Simulation summary

CsNaZn₂P₂ (space group P3̄m1) was studied in vdW-DF, where its directionally averaged hole effective mass (harmonic mean) equals 0.187 m₀. Within DFT (PBEsol), HgCd2TeSe2 (space group Cm) is found to have a volume of 30 Å3/atom. Within PET-OMat-S (machine-learned potential), WPtNi₂ (space group I4̄m2) is found to have a volume of 13 Å3/atom. CsRbLi₂HfSe₄ (space group P2) was studied in DFT-LDA (remark: doubtful: it includes the strain energy of another functional's geometry), where its ΔH_mix relative to Cs₂Li₂HfSe₄ (C222) and Rb₂Li₂HfSe₄ (C222) equals -1.634 meV per atom. Within SevenNet-l3i5 (machine-learned potential), Au₃Ag₂ (space group C2/m) (-1.2% biaxial strain in the (001) plane) is found to have a frequency of the lowest Γ-point optical mode (negative values denote imaginary frequencies) of 52.94 cm⁻¹. Within MACE-MPA-0 (machine-learned potential), Pt₄Au (space group I4/m) is found to have a volume of 16 Å3/atom. Within PBEsol+D3(BJ), InAlPAs (space group R3m) (+3% biaxial strain in the (0001) plane, other dimensions held) is found to have a calculated minimum direct band gap of 0.943 eV. Within DFT (PBEsol), TiRhAl₆ (space group P4/mmm) is found to have a frequency of the lowest Γ-point optical mode (negative values denote imaginary frequencies) of 74.40 cm⁻¹. FrScTe₂ (space group P6₃/mmc) was studied in r2SCAN meta-GGA, where its directionally averaged hole effective mass (harmonic mean) equals 0.384 m₀. TiSi₂C₃ (space group P6₃mc) was studied in DFT (PBEsol), where its average electron effective mass equals 1.26 m₀. Sc₂MgZn (space group P4/mmm) (on the lattice of Sc2AgZn) was studied in r2SCAN meta-GGA, where its bulk resistivity at room temperature equals 33 micro-ohm cm. magnesium selenide (MgSe) (space group R3m) (+3% uniaxial strain along [1-100]) was studied in revTPSS, where its volume equals 27 Å3/atom. Within vdW-DF2, LaIn₂Al (space group P4/mmm) is found to have an electronic density of states near the Fermi level (within about 0.2 eV) of 0.584 states/eV per atom, a G_Hill of 21.47 GPa, a Young's modulus (Voigt–Reuss–Hill average) of 54.37 GPa, a stiffness matrix element C11 of 64.74 GPa, a stiffness matrix element C12 of 25.18 GPa and a stiffness matrix element C13 of 26.36 GPa. Within DFT (PBEsol), Fe₅Co (space group Cmmm) (on the lattice of Fe5Ir) is found to have a calculated bandgap of 0.0 eV. Within B3LYP+SOC, Hf2SnS3Se3 (space group P3m1) is found to have a calculated minimum direct band gap of 1.934 eV. Within DFT (PBEsol), Cd₆HgS₆Se (space group R3m) is found to have an average electron effective mass of 0.07 m₀. LiCd₂GaS₄ (space group I4̄2m) (-1.5% biaxial strain in the (001) plane) was studied in DFT (PBEsol) (remark: without LO-TO splitting), where its highest phonon wavenumber at q = 0 (without LO–TO splitting) equals 361 cm⁻¹. Ca3Zn3BiSb2H3 (space group R3) was studied in DD-RSH-CAM, where its calculated minimum direct band gap equals 2.092 eV. Within SevenNet-0 (machine-learned potential), In₃GaSbAs₃ (space group Amm2) is found to have a volume of 30 Å3/atom. Zr₃N (space group P6₃22) was studied in PET-OMat-S (machine-learned potential), where its volume equals 18 Å3/atom. ZrTiC (space group C2/m) was studied in DFT (PBEsol), where its volume equals 15 Å3/atom. antiperovskite Ti₃AlC (+2.25% uniaxial strain along [110]) was studied in SevenNet-l3i5 (machine-learned potential), where its volume equals 15 Å3/atom. Nb3PtN (space group Pmmm) was studied in optB86b-vdW, where its electronic density of states near the Fermi level (within about 0.2 eV) equals 0.771 states/eV per atom. Ga₂AlAsS₃ (space group Cm) was studied in DFT (PBEsol), where its calculated bandgap equals 0.8 eV.